Calculated properties

tricarbonyl(1,3-cyclohexadiene)ruthenium adsorbed on hydroxylated monoclinic ZrO2(-111), with 4.5 bridging OH per nm², coverage 0.75 per nm², intact by r²SCAN+rVV10 → minimum O-Zr distance between adsorbate O and surface Zr 2.69 Å, shortest hydrogen bond donated by surface O-H groups, H···O distance 1.96 Å, largest change in Ru-C bond length on adsorption 0.019 Å